First-principles data

AlN(10-10) with all Al on-top sites singly occupied by NH$_{2}$ and all N on-top sites by H, band of the rock of NH2 bonded to Al and Mo (one mode per cell) at the reacting site after the step N-H* + MoO2Cl2 → N-MoO2Cl* + HCl, cell covering 0.9 square nanometres by rev-vdW-DF2 (remark: not checked against measurements; the product may have lower forms; less sure, as it couples to atoms that were held) -> absolute IR intensity A per cell (E-field perpendicular to the surface) 1.0 km/mol